DFT results

Within LDA, the (100) surface of shcherbinaite (vanadium pentoxide) (d_slab = 7.1 Å) (remark: doubtful: it includes the strain energy of another functional's geometry) is found to have a surface energy per unit area of 0.6 J/m^2. The (11-20) surface of LaIrGe (P63/mmc) (4.3 Å film) was studied in PET-OMAD-S (machine-learned potential), where its surface energy per unit area equals 1.1 J/m^2.